| crystal | symmetry | system | functional | remark | result |
|---|---|---|---|---|---|
| InGaZnO4 (amorphous, quench rate = 270 K/ps) | - | O atom (bonded to 2 Ga and 1 Zn; 3.60 Å from the defect) at interstitial H (charge +1; as a hydroxyl; nearest metals In at 2.5 Å, Zn at 2.5 Å, Zn at 2.7 Å, Zn at 2.7 Å and In at 2.7 Å) | r2SCAN | not checked against measurements; a learned potential made the glass; without the cell's charged background, about 0.2 eV higher per unit of positive charge; with the core hole its sign may differ | initial-state O 1s binding energy relative to the average for oxygen in the defect-free film -0.48 eV; initial-state contribution to the O 1s binding energy shift, referenced to the same atom with no defect present 0.09 eV |
| bare W(110) slab | - | surface W atom (bonded to 10 W, and to Cl of the adsorbate; level with the adsorbate-free surface's top heavy atom; one of 7 alike) beside the adsorbed product of the step MoOCl4 → MoOCl3* + Cl*, surface coverage 0.88 nm⁻² | r2SCAN ΔSCF on r2SCAN+rVV10 geometries | its lab check passed, but had no case like this; not fully relaxed in its magnetic state; the product may have lower forms | binding energy Eb of the tungsten 4f7/2 level with respect to the Fermi energy after calibration to one experimental line 31.22 eV; W 4f7/2 core-level shift with respect to the substrate line -0.17 eV; initial-state W 4f7/2 chemical shift referenced to the substrate signal 0.04 eV; screening component of the substrate-referenced tungsten 4f7/2 binding-energy shift -0.21 eV |
| cubic Nb | #229 | [100] tensile deformation with full transverse and shear relaxation | RPBE | past the first instability in r2SCAN | σ_true (tension, ε = 7.5%) 9.94 GPa; σ_true (tension, ε = 10%) 12.6 GPa; σ_true (tension, ε = 12.5%) 14.4 GPa; σ_true (tension, ε = 15%) 15.7 GPa; σ_true (tension, ε = 17.5%) 16.4 GPa; σ_true (tension, ε = 18.8%) 16.1 GPa |
| gaseous [GaBr3]2 | - | - | PBE0-D3(BJ) | - | r_min(Ga–Br), centre to ligand 2.260 Å; d_max(Ga-Br), center to ligand 2.466 Å; q_IAO of the central Ga 0.52 e; Q_Bader of the central Ga 1.43 e; separation of the two central atoms 3.389 Å |
| beta-Si3N4 | - | vacancy on the Si sublattice, charge -3, spin 1/2, about Cs symmetry, nucleus: Si with 4 N at 1.66 to 1.74 Å, 1.66 Å from the atom with the most spin | DD-PBE0 on HSE06 geometries | the isotropic part lacks core polarization | ²⁹Si a_iso 26.8 MHz; ²⁹Si dipolar hyperfine coupling T (A∥ = a_iso + 2T) -1.84 MHz |
| the reaction MoBr4(g) + 4 SiH3CH3(g) → MoSi2(s) + 2 SiBr2(g) + 6 H2(g) + 4 CH3(g) | - | - | RPBE//rev-vdW-DF2 | this method missed its lab check, putting depositions too far uphill | ΔE_elec of reaction 7.57 eV; ΔrG at 200 °C, pi = 1 bar for every gas 2.70 eV; ΔrG at 300 °C, pi = 1 bar for every gas 1.84 eV; ΔrG at 400 °C, pi = 1 bar for every gas 0.96 eV |
| alpha-quartz SiO2 | #154 | Si-site B paired with Si-site Ge, charge +1, spin 1, about C1 symmetry, nucleus: Si with 4 O at 1.59 to 1.69 Å, 1.69 Å from the atom with the most spin | HSE06 | HSE06, which gave the structure, may spread the hole too far; the isotropic part lacks core polarization | ²⁹Si HFC Axx (principal value of smallest magnitude) 10.0 MHz; middle principal silicon-29 HFC value by magnitude 11.0 MHz; largest-magnitude principal component of A(²⁹Si) 11.5 MHz |
| the gas-phase reaction CH2CHCHO → CH2CH + HCO | - | - | a collision-limit estimate on ωB97M(2)//PBE0-D3(BJ) with Lindemann falloff | not checked against measurements | log10 of an upper bound on the rate constant in s⁻¹ at 300 °C, in 100 Pa of N2 -18.6 |